Computed values

With rVV10, we obtain for SnPBr [P3m1, trigonal] a formation energy of -0.29 eV/atom.

With PBEsol, we obtain for MgCo6Ga6 [P6/mmm, hexagonal] a formation energy of -0.24 eV/atom.

With SevenNet-l3i5 (machine-learned potential), we obtain for Li2BiNbS6 [R3, rhombohedral] a formation energy of -0.61 eV/atom.

With LDA, we obtain for alpha-vanadium pentoxide (remark: doubtful: it relaxed to a cell whose proportions differ from the given one's by over 8%) a formation energy of -2.67 eV/atom. Experiment gives it a formation enthalpy of -2.296 eV/atom (orthorhombic, 298 K).

Calculations on Mg3Se2Te [P-3m1] with PBE+D3(BJ) yield a formation energy of -1.08 eV/atom.

With PBEsol+D3, we obtain for KCuH2O2 [C2, monoclinic] (remark: doubtful: it includes the strain energy of another functional's geometry) a formation energy of -0.98 eV/atom.

Calculations on SnPtS2Se2 [Pm, monoclinic] with WC (remark: doubtful: it includes the strain energy of another functional's geometry) yield a formation energy of -0.38 eV/atom.

Calculations on LaYTi2O6 [P4/mmm, tetragonal] with LDA (remark: doubtful: it includes the strain energy of another functional's geometry) yield a formation energy of -3.44 eV/atom.

With rev-vdW-DF2, we obtain for Ge2VSbTe5 [P3m1, trigonal] a formation energy of -0.11 eV/atom.

With revTPSS, we obtain for CoNi [Fd-3m, cubic] (remark: doubtful: it includes the strain energy of another functional's geometry) a formation energy of 0.01 eV/atom.

Calculations on Cr2CGe MAX phase with PET-OMat-S (machine-learned potential) yield a formation energy of -0.13 eV/atom.

Calculations on CsCl-type MnHg [Pm-3m, cubic] with PET-OMat-S (machine-learned potential) yield a formation energy of 0.31 eV/atom. In the lab, it shows a formation enthalpy of -1 kcal/mol.

Calculations on ZnSiSb2 [R3m] with LDA (remark: doubtful: it includes the strain energy of another functional's geometry) yield a formation energy of 0.14 eV/atom.

Calculations on Ti2CoCu [P4/mmm, tetragonal] with PET-OMat-S (machine-learned potential) yield a formation energy of -0.21 eV/atom.

Calculations on Zn4SSe2Te [Pm, monoclinic] with PET-OMat-S+D3(BJ) (machine-learned potential) yield a formation energy of -0.62 eV/atom.

Calculations on pyrochlore lutetium titanate [Fd-3m, cubic] with MACE-MPA-0 (machine-learned potential) yield a formation energy of -3.51 eV/atom.

With PBE, we obtain for Bi2TaNb3Ge4Sb2 [I4mm, tetragonal] (remark: doubtful: it includes the strain energy of another functional's geometry) a formation energy of -0.18 eV/atom.

Calculations on Ta2WCo9 [R3m] with MS2 (remark: doubtful: it includes the strain energy of another functional's geometry) yield a formation energy of -0.20 eV/atom.

Calculations on ordered Ge0.25Si0.75O2 [P312, trigonal] (P312 site ordering, fraction of unlike pairs = 38%) with PBE (remark: doubtful: it includes the strain energy of another functional's geometry) yield a formation energy of -2.46 eV/atom.

Calculations on ZrSiC2 [P3m1, trigonal] with LDA (remark: doubtful: it includes the strain energy of another functional's geometry) yield a formation energy of -0.01 eV/atom.

With PBE, we obtain for Mg3SSe2 [P-6m2] a formation energy of -1.22 eV/atom.

Calculations on Al2NP [Ima2, orthorhombic] with PET-OMat-S (machine-learned potential) yield a formation energy of -0.73 eV/atom.

Calculations on Ir2PtNiSi4 [Pm] with PBE yield a formation energy of -0.66 eV/atom.

With MACE-MPA-0 (machine-learned potential), we obtain for FePt2Li [P4/mmm] (remark: not the ground state) a formation energy of -0.38 eV/atom.

Calculations on ordered Ge0.2Si0.8C [R3m, rhombohedral] with PBEsol (remark: doubtful: it includes the strain energy of another functional's geometry) yield a formation energy of -0.12 eV/atom.

Calculations on AlTaO4 [Cmc21] with r²SCAN yield a formation energy of -2.95 eV/atom.

Calculations on ordered Sc0.8In0.2N [R-3m, rhombohedral] with PET-MAD-S 1.6 (machine-learned potential) yield a formation energy of -1.77 eV/atom.

With PBE, we obtain for ordered Ge0.75Sn0.25 [P3m1, trigonal] a formation energy of 0.06 eV/atom.

Calculations on GaAl5N6 [P3m1, trigonal] with PBE (remark: doubtful: it includes the strain energy of another functional's geometry) yield a formation energy of -1.22 eV/atom.

Calculations on SbGa2PAs2 [Cm] with r²SCAN yield a formation energy of -0.11 eV/atom.

With PET-MAD-S 1.6 (machine-learned potential), we obtain for 1T-PdSe2 [P-3m1] (remark: doubtful: it includes the strain energy of another functional's geometry) a formation energy of -0.30 eV/atom.

Calculations on α-InI3O9 with SevenNet-0 (machine-learned potential) yield a formation energy of -0.65 eV/atom.